Calculated properties

Task: estimate the DFT-LDA result for the (110) surface of Sr3PbTe4 in P4/mmm (6.6 Å film).
Answer: calculated direct gap E_g,dir 1.809 eV

Q: What does r²SCAN+rVV10 give for a Ge atom occupying a Ga lattice site (next to 1 Au and 2 Ga) in monoclinic Ga4Au2Sc3 in C2/m (1 in 16)?
A: The ΔE_sub is 0.2 eV.

Q: What does GGA-PBEsol give for the (001) surface of Pb2SnS3 in Immm (12.4 Å film)?
A: The IP is 4.0 eV.

Task: estimate the r²SCAN result for a neutral Cl vacancy in Cs2TeCl4I2 in I4/mmm (36-atom cell).
Answer: net spin magnetic moment per cell 1 Bohr magnetons and maximum spin magnetic moment on a single atom 0.362 Bohr magnetons

Task: estimate the vdW-DF3-opt2 result for Au substituting for Pd (site 1 of 4) in Hf2Pd9Sn in P4/mmm (1 in 18).
Answer: electronic density of states near the Fermi level (within about 0.4 eV) 0.253 states/eV per atom

Q: What does r²SCAN+D3(BJ)-ATM give for the (0 1 0) monoclinic Au4PdSc surface in C2/m (8.6 Å film)?
A: The surface energy γ is 1.4 J/m².

Q: What does HSE06+D3(BJ) give for a freestanding sheet of triclinic SbBO3 in P-1 (1 layer)?
A: The calculated electronic band gap is 4.6 eV.

Q: What does DFT-LDA give for the (1 1 0) orthorhombic NiSbAs surface in Pmn21 (8.9 Å film)?
A: The electronic density of states near the Fermi level (within about 0.2 eV) is 0.230 states/eV per atom.

Q: What does r²SCAN give for Sr substituting for V in tetragonal LaVO4 in I41/amd (1 in 6)?
A: The net spin magnetic moment per cell is 3 Bohr magnetons and the maximum spin magnetic moment on a single atom is 0.917 Bohr magnetons.

Q: What does r²SCAN give for an I atom occupying a Te lattice site (next to 2 Cd and 2 Zn) in orthorhombic ZnCd3S2Te2 in Pmm2 (1 in 8)?
A: The ΔE_sub is 1.0 eV.

Q: What does r²SCAN give for a Ge atom occupying a Sb lattice site in monoclinic Sr4PSbI2 in P2/m (1 in 4)?
A: The net spin magnetic moment per cell is 1 Bohr magnetons and the maximum spin magnetic moment on a single atom is 0.464 Bohr magnetons.

Task: estimate the GGA-PBEsol result for the (1 1 0) tetragonal Au2Cs3Br surface in P4/mmm (8.9 Å film).
Answer: electron affinity χ 2.1 eV

Q: What does r²SCAN give for a neutral Ga-on-Ru antisite defect in tetragonal Ga2IrRuSr in I-4m2 (25-atom cell) (remark: doubtful: the average over energy may be far from the value at the Fermi level itself, and can even change the other way)?
A: The electronic density of states near the Fermi level (within about 0.4 eV) is 0.461 states/eV per atom.

Task: estimate the r²SCAN result for a Tl atom occupying an In lattice site in tetragonal Ga3InMg4Ba2 in P-4m2 (1 in 4).
Answer: electronic density of states near the Fermi level (within about 0.4 eV) 0.590 states/eV per atom

Task: estimate the r²SCAN result for orthorhombic Zr5Si3 in Fmmm.
Answer: a-axis length 9.897 Å, b-axis length 9.900 Å and cell parameter along the c axis 12.48 Å

Task: estimate the BEEF-vdW result for a N atom occupying an O lattice site (site 2 of 8) in monoclinic ordered Hf0.75Zr0.25O2 in Pm (1 in 16).
Answer: calculated widest DOS gap near the Fermi level E_F 1.720 eV and calculated HOMO-LUMO gap 0.884 eV

Q: What does GGA-PBEsol give for a neutral Ni-on-Ge antisite defect (next to 3 Co and 7 Ni) in orthorhombic NiCoGe in Pmc21 (24-atom cell, from the pure elements)?
A: The formation energy E_f is 1.5 eV.

Task: estimate the r²SCAN result for a neutral Y-on-Ga antisite defect in tetragonal Ga2Y4O in I4/mmm (35-atom cell).
Answer: electronic density of states near the Fermi level (within about 0.4 eV) 0.576 states/eV per atom

Q: What does optB86b-vdW give for the (0 0 1) triclinic Ga2Rh4Mg5 surface in P-1 (7.5 Å film)?
A: The electronic density of states near the Fermi level (within about 0.2 eV) is 0.437 states/eV per atom.

Q: What does r²SCAN give for the (10-11) rhombohedral Al4Pt2Mn surface in R-3m (10.8 Å film)?
A: The magnetic moment is 0.5 μB/atom.

Q: What does PET-OMat-S (machine-learned potential) give for a neutral Ca self-interstitial in tetragonal Pt7HfCa2P3 in I-4m2 (26-atom cell, from the pure elements)?
A: The formation energy E_f is 0.8 eV.

Q: What does r²SCAN give for a neutral Ti vacancy defect (site 2 of 4) in trigonal Ti2SiMoC4 in P3m1 (48-atom cell)?
A: The mean radial shift ⟨Δr⟩ of the defect's first neighbours (negative if inward) is 0.224 Å and the max. displacement of host atoms is 0.425 Å.

Task: estimate the HSE result for a Se atom occupying a Cl lattice site in monoclinic CsClF2 in C2/m (1 in 8).
Answer: calculated widest DOS gap near the Fermi level E_F 2.100 eV, calculated HOMO-LUMO gap 1.750 eV, net spin magnetic moment per cell 1 Bohr magnetons and maximum spin magnetic moment on a single atom 0.352 Bohr magnetons

Task: estimate the WC result for a neutral Ge interstitial in BaGa2Ge2 in Cmcm (30-atom cell).
Answer: electronic density of states near the Fermi level (within about 0.4 eV) 0.260 states/eV per atom

Q: What does BEEF-vdW give for Sb substituting for Po (site 1 of 3) in Tl2Po in P3 (16.7% Sb) (remark: doubtful: it relaxed to a cell whose proportions differ from the given one's by over 8%)?
A: The calculated HOMO-LUMO gap is 0.000 eV.

Task: estimate the r²SCAN+D3(BJ) result for trigonal CoNbTe2 in P3m1.
Answer: enthalpy of formation -0.5 eV per atom

Task: estimate the PET-OMAD-S (machine-learned potential) result for trigonal TaWVC3 in P3m1.
Answer: isotropic shear modulus μ (Hill approximation) 153.8 GPa, VRH-averaged elastic modulus E 397.2 GPa, stiffness matrix element C11 514.5 GPa, stiffness matrix element C12 193.2 GPa, stiffness matrix element C13 246.6 GPa and stiffness matrix element C33 451.6 GPa

Q: What does GGA-PBEsol give for a (10-10) film of ScPtSn (about 8 Å thick, with Pd for the outermost Pt)?
A: The calculated electronic band gap is 0.0 eV.

Q: What does HSE give for the (0 0 1) monoclinic AgAu5Pd6 surface in P2/m (13.7 Å film)?
A: The WF is 5.3 eV.

Task: estimate the r²SCAN+D3(BJ)-ATM+SOC result for a Cu atom occupying an Ir lattice site in cubic Ir3V in Pm-3m (1 in 24).
Answer: electronic density of states near the Fermi level (within about 0.4 eV) 0.659 states/eV per atom

Task: estimate the GGA-PBEsol result for a neutral interstitial B atom in monoclinic MoNb2Ta5C8 in C2/m (32-atom cell).
Answer: electronic density of states near the Fermi level (within about 0.4 eV) 0.298 states/eV per atom

Q: What does DFT-LDA give for the (311) surface of Cu3Ge in Pm-3m (11.0 Å film)?
A: The electronic density of states near the Fermi level (within about 0.2 eV) is 0.338 states/eV per atom.